compound	symmetry	system	functional	γ_surf [J/m²]
SmH2	Fm-3m	(110) surface, 9.6 Å film	GGA-PBEsol	0.87